DFT results

We ran HSE06 on La₈Pt₅AuPb₂ [Fmm2] (remark: doubtful: it includes the strain energy of another functional's geometry) and found that its energy of mixing from La4Au3Pb and La4Pt3Pb in the Pmm2 structure is 8.033 meV/atom.